DFT results

Formula  Case  Functional  Remark  Result
Ru(0001), with a quarter layer of O in hcp hollows (2×2)  surface Ru atom (bonded to O and 9 Ru, and to Sn of the adsorbate; 1.1 Å below the adsorbate-free surface's top heavy atom) beside intact adsorbed Sn(NMe2)4, coverage 0.99 per nm²  r2SCAN on r2SCAN+rVV10 geometries  at best metastable, as a reacted form is lower; a bond of the surface opens  Bader charge on Ru in the ground state 0.13 e; Q_Bader of Ru (final state, incl. core-hole charge) -0.16 e
clean RuAl(110) slab  surface Ru atom (bonded to 6 Al and 4 Ru, and to N of the adsorbate; 0.2 Å above the adsorbate-free surface's top heavy atom) beside intact adsorbed SiH3(NMe2), adsorbate coverage of 1.00 per nm²  r2SCAN on r2SCAN+rVV10 geometries  at best metastable, as a reacted form is lower  Bader charge on Ru in the ground state -1.48 e; Q_Bader of Ru (final state, incl. core-hole charge) -1.34 e
Ru atom inserted into amorphous ZrO2  charge q = +2, average of all cells  DFT (r2SCAN)  a learned potential made the glass  Bader atomic charge of Ru at the migration starting point 1.12 e; net spin moment at the start of migration 0.7 μB; NN distance of Ru (initial state, IS, of the migration path) 2.04 Å; elastic strain energy of the glass network at the start of migration 2.40 eV
Si(100)-(2×1), with one H on each dimer atom  Ru atom (in C5H5Ru; bonded to 5 C, and to 3 Si of the surface) of the adsorbed product of the step Si-H* + RuCp2 → Si-Ru(C5H5)* + CpH, coverage 0.85 per nm²  r2SCAN on r2SCAN+rVV10 geometries  the product may have lower forms  Bader charge on Ru in the ground state -0.16 e